Formula, Symmetry, lab value, Functional, Result
Co2Si5O12, #82, -, r²SCAN+U, net spin moment 0.0 μ_B/atom
Fe3Ni2F12, #12, -, r²SCAN+U, D_calc 4.16 g cm⁻³
Pd5Bi, Cmme, -, r²SCAN, net spin moment 0.0 μ_B/atom
Cs3MgH5, I4/mcm, -, HSE, theoretical band gap Eg 3.5 eV
CaZrF6 (calcium hexafluorozirconate), #11, -, r²SCAN+rVV10, net spin moment 0.0 μ_B/atom
TlPdSm, #189, -, GGA-PBEsol, D_calc 11.48 g cm⁻³; N(EF) 0.83 per eV per atom
CdFeF4, Cmmm, -, r²SCAN+U, mean atomic volume 14 Å3/atom
VTlBr3, #194, -, r²SCAN+U, site magnetic moment (max.) 2.54 Bohr magnetons; volume magnetization μ0M 0.00 T; magnetic energy difference ΔE = E_other − EFM (lowest-energy other order) -85 meV per magnetic atom
Al2SnO5, C2/c, -, r²SCAN, formation energy per atom -2.7 eV per atom
ErSF, #129, "density = 7.63 g/cm³ (tetragonal PbFCl type, X-ray density)", r²SCAN, D_calc 7.72 g cm⁻³; energy relative to competing phases -10 meV/atom
RbClO4 (rubidium perchlorate), #63, -, r²SCAN, net spin moment 0.0 μ_B/atom
Sr2CoRuO6, C2/m, -, r²SCAN, site magnetic moment (max.) 2.83 Bohr magnetons; volume magnetization μ0M 0.00 T; magnetic energy difference ΔE = E_other − EFM (lowest-energy other order) -62 meV per magnetic atom